First-principles data

Q: What does rev-vdW-DF2 give for Pt(111) slab with a CHC adsorbate layer (1.29 nm² surface supercell) (remark: the surface itself rearranges)?
A: The average formation energy per adsorbate at a coverage of 3.1 nm⁻², relative to gas-phase CH4 and H2 is 2.99 eV, the average formation energy per adsorbate at a coverage of 4.7 nm⁻², relative to gas-phase CH4 and H2 is 3.05 eV, the average formation energy per adsorbate at a coverage of 5.4 nm⁻², relative to gas-phase CH4 and H2 is 3.11 eV and the average formation energy per adsorbate at a coverage of 6.2 nm⁻², relative to gas-phase CH4 and H2 is 3.30 eV.

Q: What does rev-vdW-DF2 give for an adsorbed layer of atomic fluorine on NiSi(010) (Ni/Si-terminated, cell axes b < a < c) (1.16 nm² surface supercell) (remark: not checked against measurements)?
A: The adlayer formation energy per adsorbate at 0.9/nm², with gas-phase F2 as the reference state is -4.29 eV, the adlayer formation energy per adsorbate at 3.5/nm², with gas-phase F2 as the reference state is -4.28 eV and the adlayer formation energy per adsorbate at 6.9/nm², with gas-phase F2 as the reference state is -4.25 eV.

Task: estimate the rev-vdW-DF2 result for Ru(0001) slab with a CHC adsorbate layer (1.02 nm² surface supercell).
Answer: average formation energy per adsorbate at a coverage of 7.9 nm⁻², relative to gas-phase CH4 and H2 2.61 eV

Q: What does optB88-vdW//rev-vdW-DF2 give for Mo(111) slab with a CH2CHCH2 adsorbate layer (1.2 nm² surface supercell)?
A: The average formation energy per adsorbate at a coverage of 0.8 nm⁻², relative to gas-phase CH4 and H2 is 1.60 eV, the average formation energy per adsorbate at a coverage of 1.7 nm⁻², relative to gas-phase CH4 and H2 is 1.64 eV, the average formation energy per adsorbate at a coverage of 2.5 nm⁻², relative to gas-phase CH4 and H2 is 1.63 eV, the average formation energy per adsorbate at a coverage of 3.3 nm⁻², relative to gas-phase CH4 and H2 is 1.66 eV, the average formation energy per adsorbate at a coverage of 4.2 nm⁻², relative to gas-phase CH4 and H2 is 1.73 eV and the average formation energy per adsorbate at a coverage of 5.0 nm⁻², relative to gas-phase CH4 and H2 is 1.98 eV.

Q: What does r²SCAN+rVV10//rev-vdW-DF2 give for an adlayer of CHC on Al/Ru-terminated RuAl(110) (1.01 nm² cell) (remark: not checked against measurements; the slab's lower magnetic state isn't used)?
A: The average formation energy per adsorbate at a coverage of 6.9 nm⁻², relative to gas-phase CH4 and H2 is 2.78 eV and the average formation energy per adsorbate at a coverage of 7.9 nm⁻², relative to gas-phase CH4 and H2 is 2.93 eV.

Q: What does RPBE//rev-vdW-DF2 give for the OH* adlayer on Mo–Si-terminated tetragonal MoSi2(110) (1.25 nm² surface supercell) (remark: not checked against measurements; at best metastable in rev-vdW-DF2; lies above a mixture of thinner and denser layers in rev-vdW-DF2)?
A: The average formation energy per adsorbate at a coverage of 12.0 nm⁻², relative to gas-phase H2O and H2 is -0.17 eV.

Q: What does rev-vdW-DF2 give for an adlayer of TaCp on Al-terminated Al3Ta(110) (1.86 nm² cell) (remark: not checked against measurements)?
A: The E_f per adsorbate at 0.5 nm⁻² (average, referenced to Ta(s), CH4(g) and H2(g)) is 4.99 eV, the E_f per adsorbate at 1.1 nm⁻² (average, referenced to Ta(s), CH4(g) and H2(g)) is 4.58 eV, the E_f per adsorbate at 2.7 nm⁻² (average, referenced to Ta(s), CH4(g) and H2(g)) is 4.77 eV and the E_f per adsorbate at 4.3 nm⁻² (average, referenced to Ta(s), CH4(g) and H2(g)) is 5.20 eV.

Task: estimate the r²SCAN+rVV10//rev-vdW-DF2 result for an adlayer of CN on the Si-terminated (10-12) surface of NbSi2 (1.53 nm² surface supercell) (remark: not checked against measurements; the surface itself rearranges; may be far too high, as forms that rebuild the surface were set aside).
Answer: average formation energy ΔE_form per adsorbed species at 12.4 adsorbates/nm², with gaseous CH4, NH3 and H2 as references 2.74 eV

Q: What does RPBE//rev-vdW-DF2 give for an adlayer of EtCp on Rh(211) (1.07 nm² cell) (remark: not checked against measurements)?
A: The average formation energy per adsorbate at a coverage of 0.9 nm⁻², relative to gas-phase CH4 and H2 is 6.85 eV, the average formation energy per adsorbate at a coverage of 1.9 nm⁻², relative to gas-phase CH4 and H2 is 6.98 eV, the average formation energy per adsorbate at a coverage of 2.8 nm⁻², relative to gas-phase CH4 and H2 is 7.59 eV and the average formation energy per adsorbate at a coverage of 3.7 nm⁻², relative to gas-phase CH4 and H2 is 8.23 eV.

Task: estimate the r²SCAN+rVV10//rev-vdW-DF2 result for H/C54-TiSi2(131) (atomic adlayer, Si/Ti-terminated surface, a < b < c) (1.11 nm² surface supercell) (remark: not checked against measurements).
Answer: adlayer formation energy per adsorbate at 16.3/nm², with gas-phase H2 as the reference state -0.22 eV

Q: What does RPBE//rev-vdW-DF2 give for an adsorbed acac layer on Co/Si-terminated CoSi2(110) (1.21 nm² cell, acac: acetylacetonate) (remark: not checked against measurements; the surface itself rearranges; at best metastable in rev-vdW-DF2; a forced packing, past saturation)?
A: The average formation energy ΔE_form per adsorbed species at 5.8 adsorbates/nm², with gaseous CH4, H2O and H2 as references is 8.09 eV.

Q: What does rev-vdW-DF2 give for a layer of CH3O adsorbed on the silicon-terminated (210) face of HfSi (indexed with b < c < a) (1.07 nm² surface supercell) (remark: not checked against measurements; the surface itself rearranges)?
A: The average formation energy ΔE_form per adsorbed species at 9.4 adsorbates/nm², with gaseous CH4, H2O and H2 as references is 0.13 eV.